First-principles data

trilithium niobate (Cmcm)
functional: r2SCAN+rVV10
net spin moment: 0.0 μB per atom

Zr₃Nb₂Si₃C (P6₃/mcm)
functional: PBEsol
average linear CTE at room temperature from full quasi-harmonic PBEsol calculations: 6.5 ×10⁻⁶ K⁻¹
magnitude ratio of negative to positive mode contributions to the CTE at room temperature (PBEsol): 0.0 %

ScTeCl (Pmmn)
functional: r2SCAN+D4 with independent particles and HSE06's gap
polarization anisotropy of the absorption onset: 0.79 eV

CsCo₂NbS₆ (C2), temperature: 300
functional: Boltzmann equation in r2SCAN
directionally averaged lattice contribution to the thermal conductivity at room temperature (DFT, r2SCAN): 1.04 W/mK
lowest directional κL at room temperature (r2SCAN, phonon BTE): 0.46 W/mK
highest-to-lowest directional ratio of lattice thermal conductivity κl at room temperature obtained by solving the BTE with r2SCAN force constants: 3.00
mean relative spectral width of the phonon modes at room temperature from Boltzmann transport theory at the r²SCAN level: 3.9 %
r2SCAN BTE coherent share of κ_lat at room temperature: 15 %

Ga₅As₂PS₃ (Pmm2)
functional: r2SCAN, of the electrons alone, at long wavelengths
optical index n: 2.761
Δn: 0.077

SrCdC₄ (Fmmm)
functional: r2SCAN, from the optical spectrum
conduction-electron plasma energy: 3.96 eV

Mg₂PdAg (Fm3̄m)
functional: PBEsol
volume: 17 Å^3/atom

Rb₂I₂ClF₃ (Pm)
functional: HSE06
calculated Eg: 3.8 eV